Simulation summary

rhombohedral BaPb2H2(CO3)2 (No. 166) was studied in r2SCAN+rVV10, where its volume equals 13.9 Å³/atom.
A (110)-oriented surface of tetragonal TiWCu (No. 129) was studied in r²SCAN, where its surface energy equals 2.47 J/m2.